Simulation summary

K₄MnO₁₄V₄Zn (space group P4₂/m) by r2SCAN+U => bulk modulus K 39 GPa
H₈I₁₀In₈NP (space group P-4) by r2SCAN+rVV10 => bulk modulus K 15 GPa
C₂S₂Si₃ (space group P-4m2) by r2SCAN+D4 => bulk modulus K 62 GPa
O₇Sc₈ (space group P4₃32) by r²SCAN => bulk modulus K 170 GPa
Al2TiV2O10 (space group P21/m) by r2SCAN+U => bulk modulus K 138 GPa
Cu₇Ge (space group Pmn2₁) by r²SCAN => bulk modulus K 156 GPa
Hg₃Se₇Zn₄ (space group P6₃) by r²SCAN => bulk modulus K 57 GPa
delafossite AgO₂Sc by r2SCAN+rVV10 => bulk modulus K 141 GPa
LaNaPb₄Se₆ (space group I4₁/amd) by r²SCAN => bulk modulus K 44 GPa
Ag₂Al₂Hg (space group I4/mmm) by r2SCAN+rVV10 => bulk modulus K 91 GPa
InNb₄SnTa₂ (space group Pmmm) by GGA-PBEsol => bulk modulus K 177 GPa
BiO₁₉Sb₇ (space group Pc) by r²SCAN => bulk modulus K 137 GPa
NaMgPO₄ (sodium magnesium phosphate) (space group P6₃) by GGA-PBEsol => bulk modulus K 38 GPa
RuP₄ (ruthenium tetraphosphide) (space group C2/c) by r²SCAN => bulk modulus K 157 GPa
Mn₂O₉PbSi₂Sr (space group Pca2₁) by r2SCAN+U => bulk modulus K 87 GPa
O₆Sn₃W (space group P2₁/m) by r²SCAN => bulk modulus K 33 GPa
BeCo₄Ga₂Ti (space group P4/mmm) by r²SCAN => bulk modulus K 171 GPa
MgTa7O12 (space group R3) by GGA-PBEsol => bulk modulus K 153 GPa
GeRuS (space group Pmn21) by r2SCAN+rVV10 => bulk modulus K 158 GPa
Ca₆HfO₈ (space group Fm-3m) by r²SCAN => bulk modulus K 109 GPa
MgPdO3 (space group P-31c) by r2SCAN+rVV10 => bulk modulus K 168 GPa
MoNCl (space group Pmmn) by r²SCAN => bulk modulus K 45 GPa
LiBe11NbO13 (space group P3m1) by r²SCAN => bulk modulus K 210 GPa
Ba2BiAlSe5 (space group Pnma) by r²SCAN => bulk modulus K 29 GPa